Simulation summary

We ran HSE on V substituting for Nb (8-fold site) in Nb4Mo3Cr (P4/mmm) (1 in 16) and found that its density of states within about 0.4 eV of the Fermi level is 0.646 states/eV per atom.
We ran GGA-PBEsol on a Co_{As} center in Ag3AsO4 (silver arsenate) (P-43n, #218) (1 in 4) and found that its density of states within about 0.4 eV of the Fermi level is 0.399 states/eV per atom, its spin polarisation near the Fermi level is 19.23 %, its net spin moment of the cell is 4.11 μB and its largest spin moment on one atom is 2.352 μB.
We ran GGA-PBEsol on a neutral Pd vacancy (next to 8 Pd and 4 Zr) in LaZrPd6 (P4/mmm) (32-atom cell) and found that its density of states within about 0.4 eV of the Fermi level is 0.201 states/eV per atom.
When a Hf_{Zr} center in Ir3ZrB4 (P6_3/m, #176) (16.7% Hf) is calculated with AM05, the density of states within about 0.4 eV of the Fermi level is 0.274 states/eV per atom.
When a Ca_{Mg} center in InSc2Mg (Fm-3m, #225) (1 in 8) is calculated with r²SCAN, the density of states within about 0.4 eV of the Fermi level is 0.812 states/eV per atom.
When GaCuHf4 (P4/mcc, #124) is calculated with GGA-PBEsol, the density of states within about 0.4 eV of the Fermi level is 1.123 states/eV per atom.
We ran GGA-PBEsol on a Sn_{Ti} center (site 1 of 2) in VTi2HfN4 (P4mm, #99) (1 in 8) and found that its density of states within about 0.4 eV of the Fermi level is 0.529 states/eV per atom, its spin polarisation near the Fermi level is 13.88 %, its net spin moment of the cell is 2.363 μB and its largest spin moment on one atom is 0.497 μB.
When ordered Hf0.5Ti0.5Rh3In2 (Amm2, #38) is calculated with TM, the density of states within about 0.4 eV of the Fermi level is 0.490 states/eV per atom.
When Ca2CoPt3Si4 (P-4m2) is calculated with HSE (remark: doubtful: the run may have ended in a false, metastable or unconverged electronic or spin state), the density of states within about 0.4 eV of the Fermi level is 0.332 states/eV per atom, the spin polarisation near the Fermi level is 1.46 % and the largest spin moment on one atom is 1.329 μB.
We ran r2SCAN+rVV10 on a Mn_{Co} center in Ni2PdCo (P4/mmm, #123) (1 in 8) and found that its density of states within about 0.4 eV of the Fermi level is 0.965 states/eV per atom, its spin polarisation near the Fermi level is -65.72 %, its net spin moment of the cell is 30.76 μB and its largest spin moment on one atom is 3.583 μB.
We ran HSE on Sn substituting for Mg (next to 2 Cu, 2 La and 8 Mg) in Mg4LaCu (P-62m) (1 in 24) and found that its density of states within about 0.4 eV of the Fermi level is 0.444 states/eV per atom.
When a neutral Hf_{Sb} center in half-Heusler RuHfSb (24-atom cell) is calculated with SOGGA, the density of states within about 0.4 eV of the Fermi level is 0.831 states/eV per atom.
We ran HSE on a Sn_{Ge} center in Sc4Ge3 (I-43d, #220) (16.7% Sn) and found that its density of states within about 0.4 eV of the Fermi level is 0.385 states/eV per atom.
When a neutral v_{Ba} center in Pd4ScBa2Sb3 (P-4m2, #115) (30-atom cell) is calculated with optB88-vdW, the density of states within about 0.4 eV of the Fermi level is 0.584 states/eV per atom.
When a P_{C} center in Cr2C (dichromium carbide) (R-3m, #166) (14.3% P) is calculated with HSE, the density of states within about 0.4 eV of the Fermi level is 0.531 states/eV per atom.
When K substituting for Sr (12-fold site) in Sr3Pt4Ge2 (C2/m) (1 in 9) is calculated with GGA-PBEsol, the density of states within about 0.4 eV of the Fermi level is 0.425 states/eV per atom.
When In2Au3Pd (C2/m, #12) is calculated with HSE, the density of states within about 0.4 eV of the Fermi level is 0.248 states/eV per atom.
When a neutral Kr interstitial in ZrPd12Bi3 (P4/mmm) (32-atom cell) is calculated with r²SCAN (remark: doubtful: the average over energy may be far from the value at the Fermi level itself, and can even change the other way), the density of states within about 0.4 eV of the Fermi level is 0.422 states/eV per atom.
When a neutral Pt vacancy in BaPtIn5 (P4/mmm) (28-atom cell) is calculated with r²SCAN, the density of states within about 0.4 eV of the Fermi level is 0.388 states/eV per atom.
We ran r²SCAN on PdPtHf4 (P4/mmm, #123) and found that its density of states within about 0.4 eV of the Fermi level is 0.574 states/eV per atom.
We ran r²SCAN on a neutral Y interstitial in Y8CP3S4 (R-3m) (32-atom cell) and found that its density of states within about 0.4 eV of the Fermi level is 0.349 states/eV per atom.
We ran GGA-PBEsol on a neutral v_{Si} center in Pd5RuGeSi2 (Amm2, #38) (36-atom cell) and found that its density of states within about 0.4 eV of the Fermi level is 0.514 states/eV per atom.
We ran optPBE-vdW on a neutral W_{Sc} center in WScRa2O6 (Fm-3m, #225) (40-atom cell) and found that its density of states within about 0.4 eV of the Fermi level is 0.275 states/eV per atom.
When a Pt_{Ni} center in Ni3Si (trinickel silicide) (P6_3/mmc, #194) (1 in 18) is calculated with GGA-PBEsol, the density of states within about 0.4 eV of the Fermi level is 0.778 states/eV per atom.